formula & case & method & remark & log10 of the uptake rate on Ru(0001) over that on HfO2 (150 °C) & log10 of the uptake rate on Ru(0001) over that on HfO2 (250 °C) & log10 of the uptake rate on Ru(0001) over that on HfO2 (350 °C) \\
\hline
clean Ru(0001) surface versus an a-HfO$_{2}$ surface with 6.7 OH groups per nm² & initial uptake of (cyclopentadienyl)tris(dimethylamido)hafnium after the inhibitor diethyl sulfide (100 Pa; a full layer wherever it stays), precursor supplied at 10 Pa & transition-state theory on r²SCAN+rVV10 (no better than guessing on published processes) & this method missed its lab check on sticking probabilities; first steps on ideal surfaces, not a film's selectivity; one patch of a glass that a learned potential made; this approach missed its lab check on selectivity; uptake on Ru(0001) is rough & -12.8 & -12.4 & -12.2 \\